Computed values

| Compound | Symmetry | Case | Method | Result |
|---|---|---|---|---|
| Ba3Lu4O9 | R32 | - | r2SCAN with independent particles and HSE06's gap, at 589 nm | double refraction at 589 nm (if that is longer than the direct-gap wavelength) 0.041; real part of the refractive index at 589 nm (provided the direct gap exceeds the photon energy) 2.00 |
| ZrGeSi | Cmcm | - | DFT (r2SCAN) | volume per atom 18 A^3/atom |
| AsLiSe2 | Cc, no. 9 | - | r2SCAN+rVV10 | net magnetic moment μ 0.0 μB/atom |
| BRe (21-30) | P-6m2, no. 187 | - | DFT (PBEsol) | surface energy 3.8 J m⁻² |
| IrP3O9 | Cc | - | hybrid DFT (HSE06) | net magnetic moment μ 0.0 μB/atom |
| CaO6SnTi2 | Pmc21, no. 26 | - | G0W0@r2SCAN | calculated minimum direct gap minus fundamental gap from G0W0, excluding exciton binding 0.14 eV |
| rhombohedral AlBiO3 | R3c, no. 161 | - | DD-RSH-CAM with spin-orbit coupling | calculated Eg 4.3 eV |
| FeNiSb2Zr2 | I-42d, no. 122 | - | DFT (r2SCAN) | incompressibility 141 GPa |
| AgCu7 (013) | Pmmm, no. 47 | - | DFT (r2SCAN) | surface energy 1.5 J m⁻² |
| BaSr7Ac8Ga8Ti8O48 | F-43m | - | PBE0 | density ρ 7.36 g/cm3; decomposition energy ΔEd (compound minus competing phases) 7 meV atom⁻¹ |
| Bi6MoO12 | R-3, no. 148 | temperature: 900, bands: hse06, carriers: electrons, doping: 19 | strained cells' stresses (r2SCAN) | P-wave modulus M as provided to AMSET 105 GPa |
| Li2BaTe2 | Pnma | - | DFT (r2SCAN) | net magnetic moment μ 0.0 μB/atom |